monoclinic HfO<sub>2</sub>(-111) hydroxylated to 2.3 bridged and 2.3 terminal OH groups/nm², Cl atom (bonded to Ti; one of 2 alike) of intact adsorbed TiCl4, surface coverage 0.76 nm⁻²; r2SCAN ΔSCF on r2SCAN+rVV10 geometries (remark: its lab check passed, but had no case like this; a bond of the surface opens); binding energy E<sub>b</sub> of the chlorine 2p3/2 level with respect to the vacuum level of the surface without adsorbates (calibrated to one measured line): 203.70 eV
SiH2(NMe2)2 adsorbed on bare CoSi2(111), ending in a Si-Co-Si trilayer, coverage 0.91 per nm², intact; r2SCAN+rVV10 (remark: partly dissociated, with a bond stretched by over 18%); net Bader charge of the adsorbate: -0.84 e; change in work function on adsorption (ΔΦ): -1.29 eV